DFT results

ZnCu3F8 (space group Cm, no. 8) was studied in DFT (PBEsol) (remark: doubtful), where its spin polarization around the Fermi energy equals -67.21 %.
a Ga3FeNb2(10-10) slab (space group P6_3/mmc, no. 194) (film thickness 8.7 Å) was studied in HISS (remark: doubtful), where its work function Φ equals 4.2 eV.
AlGa2In3As6 (space group C2, no. 5) was studied in DFT (r2SCAN), where its enthalpy of formation equals -0.4 eV/atom.
Within PET-OMAD-S (machine-learned potential), the (100) surface of Nb3Al8 (space group C2/m) (9.2 Å film) is found to have a surface energy of 2.1 J/m2.
a Zn4MoTi5(110) slab (space group P4/mmm, no. 123) (film thickness 4.5 Å) was studied in DFT (PBEsol), where its surface energy equals 2.0 J/m2.
Within HISS, the (100) surface of CrRu3 (space group Imm2) (4.0 Å film) is found to have a DOS within ~0.2 eV of EF of 0.399 states/eV per atom.
Within HISS, Al4CuAg (space group P3m1, no. 156) is found to have a calculated band-gap energy of 0.0 eV.
Within hybrid DFT (HSE06), a neutral vacant Au site (Va_{Au}) (site 2 of 5) in Sn2In6AgAu7 (space group Pmm2, no. 25) (32-atom supercell, referenced to the pure elements) (remark: doubtful: it includes the strain energy of another functional's geometry) is found to have a defect formation energy of 0.5 eV.
Within DFT (PBEsol), Co23B6 (space group Fm-3m) is found to have an enthalpy of formation of -0.2 eV/atom.
BiFeBa2O6 (space group Fm-3m, no. 225) was studied in MACE-MPA-0 (machine-learned potential) (remark: not the ground state), where its incompressibility equals 116 GPa.
Within hybrid DFT (HSE06), NbW2TiO8 (space group Cmm2, no. 35) (remark: doubtful: it includes the strain energy of another functional's geometry) is found to have an enthalpy of formation of -2.3 eV/atom.
RuBaTeO6 (space group P312, no. 149) was studied in SevenNet-l3i5 (machine-learned potential), where its volume per atom equals 16 A^3/atom.
a NiRuWSi3(11-20) slab (space group R3m, no. 160) (film thickness 7.8 Å) was studied in DFT (r2SCAN), where its surface energy equals 1.8 J/m2.
Within MS0, Ce at the Y position (Ce_{Y}) in M-yttrium tantalate (1 out of 4) (remark: doubtful: it includes the strain energy of another functional's geometry) is found to have a substitutional energy of 0.8 eV.
Within DFT (PBEsol), a TaZrCrC3(010) slab (space group Imm2, no. 44) (film thickness 8.9 Å) is found to have a surface energy of 1.5 J/m2.
Within DFT (PBEsol), the (010) facet of zinc metatitanate (ZnTiO3) (space group Cmc2_1, no. 36) (film thickness 13.7 Å) is found to have a surface energy of 0.5 J/m2.
S at the Se position (S_{Se}) (next to 6 Ge) in Sn2Ge5Se2Te5 (space group Cm, no. 8) (1 out of 6) was studied in hybrid DFT (HSE06) (remark: doubtful: it includes the strain energy of another functional's geometry), where its substitutional energy equals 0.1 eV.
Cl at the O position (Cl_{O}) (site 3 of 4) in Nb2Cu3O8 (space group P-1, no. 2) (12.5% Cl substitution) was studied in r2SCAN+rVV10 (remark: not the ground state), where its net spin magnetization integrated over the cell equals 2 Bohr magnetons and its largest local magnetic moment (spin contribution) equals 0.598 Bohr magnetons.
a WTaN2(110) slab (space group Cmc2_1, no. 36) (film thickness 12.2 Å) was studied in r2SCAN+D3(BJ), where its calculated band-gap energy equals 0.0 eV.
Within DFT (LDA), Al2AgTl3F10 (space group Pmm2, no. 25) (remark: doubtful: it includes the strain energy of another functional's geometry) is found to have an energy relative to the composition-weighted average of Tl2AlF5 and Ag2AlF5 in their I4mm forms of 14.47 meV atom⁻¹.
Within DFT (r2SCAN), Nb2N3 (space group Pnma, no. 62) is found to have a DOS within ~0.4 eV of EF of 0.267 states/eV per atom.
ScCaSe2 (space group P4/mmm, no. 123) was studied in DFT (PBEsol) (remark: without LO-TO splitting), where its ω_max(Γ) equals 266 cm-1.
Within DFT (r2SCAN), the (001) surface of YPdGa (space group Pnma) (11.3 Å film) is found to have a DOS within ~0.2 eV of EF of 0.628 states/eV per atom.
Neutral antisite Ta on the Nb sublattice (Ta_{Nb}) in NbTaC2 (space group R-3m, no. 166) (simulation box of 32 atoms) was studied in DFT (PBEsol), where its DOS within ~0.4 eV of EF equals 0.333 states/eV per atom.